First-principles data

Sr3TiAl2O9 (space group P-3m1), +0.5% biaxial strain in the (0001) plane by DFT-PBEsol => average volume per atom 11 Å³/atom
K2Na2SeTe (space group P4mm) by hybrid DFT (HSE06) => average volume per atom 32 Å³/atom
RuTa₃W₂ (space group No. 156) by DFT-PBEsol => elastic constant C33 431.2 GPa, elastic constant C44 125.0 GPa, intraband plasma frequency ω_p (isotropic average) 5.415 eV, in-plane Drude plasma frequency 5.521 eV, bare c-axis plasma frequency ω_p,c 5.197 eV, ⟨ρλ⟩ (orientational average) 11.24 10⁻¹⁶ Ω m²
Au₂MgSnSr (space group No. 119) by hybrid DFT (HSE06) => calculated electronic band gap 0.0 eV
Ca₂CoPt₃ (space group No. 166) by DFT-PBEsol (remark: not the ground state) => frequency of the lowest Γ-point optical mode (negative values denote imaginary frequencies) 80.97 cm⁻¹
HfTi2N2 (space group Immm), at 7.5 GPa by DFT (r2SCAN) => a 3.082 angstrom, b-axis length 4.072 angstrom, c 9.482 angstrom, density 8.435 g/cm^3, mean distance to the closest neighbouring atom 2.077 angstrom, shortest Ti nearest-neighbour distance 2.045 angstrom
Hf₅Ta₃V₄ (space group No. 107) by DFT-PBEsol => DOS near E_F (about ±0.4 eV) 1.317 states/eV per atom, highest zone-center phonon frequency of the computed cell 272.4 cm⁻¹, enthalpy of mixing ΔH_mix from the P4/nmm end members Ta₂V and Hf₂V 58.97 meV/atom
AsBa₄BrClRh (space group No. 10), -1% axial strain in the [010] direction by DFT (r2SCAN) => calculated electronic band gap 1.1 eV
AlBN₂ (space group No. 160) by DFT-PBEsol => calculated electronic band gap 2.8 eV
Al₃Fe₄Si (space group No. 123) by RPA@PBEsol (remark: doubtful: it includes the strain energy of another functional's geometry) => formation energy -0.3 eV per atom
AlAsSeZn (space group No. 160), (0001)-plane biaxial strain: -0.5% by B3LYP => calculated electronic band gap 2.8 eV
Li₂S₃Si (space group No. 36), under 2 GPa by GW (G0W0 from HSE06) => calculated minimum direct energy gap 5.393 eV
RuO2 (space group P42/mnm), +2.25% shear strain between [100] and [001] by DFT (r2SCAN) => λ 0.616, mean free path l_e of conduction electrons at 300 K 5.392 nm
AgAu₃Ta₆ (space group No. 38) by hybrid DFT (HSE06) => DOS near E_F (about ±0.2 eV) 0.459 states/eV per atom
ordered GaAs₀.₈Sb₀.₂ (space group No. 119) by HSEsol => calculated minimum direct energy gap 0.910 eV
Ag₂S₃Si (space group No. 9) by DFT (r2SCAN) => frequency of the lowest Γ-point optical mode (negative values denote imaginary frequencies) 21.99 cm⁻¹, mean clamped-ion dielectric constant 6.229, directionally averaged long-wavelength refractive index 2.496